DFT results

According to r2SCAN, PbCdTe₂ in P3m1, trigonal (remark: doubtful) has a hole effective mass (harmonic mean over directions) of 0.485 m_0.